Calculated properties

[HSE06] B1 K1 S2 (C2/c): theoretical least direct gap = 3.97 eV
[PET-OMat, in a cluster expansion on structures that the potential relaxed and DFT didn't] In1 Ni4 Tm1 (F-43m), pair: In Tm: disordering temperature by a learned potential's cluster expansion = 3140 K, temperature of full disorder by a learned potential's cluster expansion = 3399 K, share of antisites at 1000 K by a learned potential's cluster expansion = 0.0 %, ordering energy by a learned potential's cluster expansion = 63 meV per atom
[PBE] fluorite-type LuH2: formation energy = -0.7 eV/atom [experiment: formation enthalpy = -49.5 kcal/mol (from dissociation pressures)]
[r2SCANh] Ca2P3Cl (C2/c): theoretical least direct gap = 2.26 eV, density = 2.18 g/cm³, energy above competing phases = 137 meV/atom